Simulation summary

When an O atom (bonded to 1 Fe at 1.81 Å, 1 Al at 1.88 Å and 1 Ga at 2.08 Å; bonded to the added Fe; 0.7 Å into the amorphous InGaZnO4 from the interface) at Fe on Ga's site with added H (charge +1; spin moment 5 μB; 1.6 Å into the amorphous InGaZnO4 from the interface) in a stack of amorphous Al2O3 on an amorphous InGaZnO4 substrate is calculated with r2SCAN ΔSCF on HSE06 geometries (remark: atoms' shifts narrowly missed their lab check; one small model of the interface; the mean of any spin-split line), the core-level O 1s binding-energy shift (relative to the mean line inside the amorphous InGaZnO4 without the defect) is -0.19 eV.
We ran ωB97M-V/SMD//B3LYP-D4 with no outer waters on the [Zn(H2PO4)3(H2O)3]⁻ anion in water (octahedral, singlet, ligand bound by 2 phosphoryl O and 1 phosphoryl OH, protonated at coordinated phosphoryl O and phosphoryl O ×5; ligand, in any protonation state: phosphate) and found that its intrinsic atomic orbital charge on Zn is 1.56 e, its mean intrinsic atomic orbital charge per H2PO4 ligand is -0.86 e, its mean intrinsic atomic orbital charge per water ligand is 0.01 e and its intrinsic atomic orbital charge on the most positive H is 0.440 e.
We ran r2SCAN on HSE06 geometries on the Li_Ga-H_i complex in monoclinic Ga2O3 (charge +1, spin 1, on the Ga site with 4 O at a mean 1.84 Å, about Cs symmetry, nucleus: O with 3 Ga at 1.85 to 2.01 Å, 2.44 Å from the atom with the most spin, mean of 2 alike) (remark: in a test radical the isotropic part was over 25% off the all-electron value) and found that its isotropic ¹⁷O hyperfine coupling a is -23.8 MHz and its axial ¹⁷O hyperfine coupling b (A∥ = a + 2b) is -16.3 MHz.
When an In atom (bonded to 5 O at 2.04 to 2.19 Å) in amorphous 10:1:1 indium-gallium-zinc oxide (defect-free, quenched sample 5) is calculated with r²SCAN (remark: such values missed their lab check, which had only other elements; a learned potential made the glass), the quadrupole coupling C_Q of ¹¹⁵In is -159 MHz and the field-gradient asymmetry η is 0.15.
When an O atom (bonded to 2 Ga and 1 Zn; 3.56 Å from the defect) at an O vacancy holding one H (charge +1; as H on metal; the missing O was bonded to 3 Ga; nearest metals Ga at 1.8 Å, Ga at 1.8 Å, Ga at 3.3 Å, Ga at 3.4 Å and Ga at 3.4 Å) in amorphous 1:3:2 indium-gallium-zinc oxide is calculated with HSE06 on r2SCAN geometries (remark: such values missed their lab check; a learned potential made the glass), the quadrupole coupling C_Q of ¹⁷O is 4.23 MHz.
We ran DD-r2SCAN on the Be_C-v_C complex in diamond (C) (in its lowest form at each charge) and found that its lowest principal value of the elastic dipole (positive if it expands the crystal) (charge -1, Fermi level at the valence band top) is -15.0 eV, its middle principal value of the elastic dipole (positive if it expands the crystal) (charge -1, Fermi level at the valence band top) is 6.3 eV and its highest principal value of the elastic dipole (positive if it expands the crystal) (charge -1, Fermi level at the valence band top) is 17.4 eV.
We ran PBEsol on HSE06 geometries on the Ga_Al-N_O complex in sapphire (Al2O3) (charge 0, spin 1/2, about C1 symmetry, nucleus: O with 4 Al at 1.87 to 2.03 Å, 2.69 Å from the atom with the most spin) and found that its isotropic ¹⁷O hyperfine coupling a is -10.6 MHz, its axial ¹⁷O hyperfine coupling b (A∥ = a + 2b) is -8.95 MHz, its quadrupole coupling eQVzz/h of ¹⁷O is 2.26 MHz and its net spin on the atom (in its Voronoi cell) is 0.054 electrons.
When a single nickel adatom on a bare InP(110) surface is calculated with r2SCAN+rVV10 (remark: this method missed its lab check on metal adatoms; one such structure, met by chance), the adsorption energy from the free atom, once it has entered or rearranged the surface is -3.769 eV.